compound  space group  case  method  remark  result
MoN  #156  substitutional niobium on the molybdenum site, 1 out of 18  SevenNet-l3i5 (machine-learned potential)  -  substitution energy E_sub -1.43 eV
Al2InN3  #9  neutral vacant nitrogen site (site 1 of 3), supercell size: 36 atoms, reference: pure elements  r2SCAN  -  defect formation energy 3.83 eV
HgZn2Se3  Cc  -  r2SCAN  -  unit-cell parameter a 7.129 angstrom; length of lattice vector b 12.40 angstrom; lattice parameter c 7.110 angstrom
AlPSe3  #146  atomically thin sheet, 2L  rVV10  doubtful  ionization potential (IP) 4.62 eV